rutile MgF₂, strained +3% in shear between [001] and [110] by PET-MAD-S 1.6 (machine-learned potential) → energy relative to the unstrained structure 1.806 meV per atom, τ_shear 1.777 GPa
rocksalt VN by DFT-LDA → mean density of states in a window of roughly ±0.4 eV centred on E_F 0.799 states/eV per atom, maximum zone-centre phonon frequency ω_max of the modelled cell 550.8 cm^-1
intermetallic Mg₂CoSn (P6₃/mmc), +1% uniaxial strain parallel to [11-20] by r2SCAN meta-GGA (remark: without LO-TO splitting) → top zone-centre optical mode 289 cm^-1
Hg₈Se₃Te₅ (P3m1) by PET-OMAD-S (machine-learned potential) → Hill shear modulus 11.71 GPa, E_Hill 32.22 GPa, elastic tensor component C11 58.86 GPa, elastic tensor component C12 38.68 GPa, elastic tensor component C13 30.21 GPa, elastic tensor component C33 71.89 GPa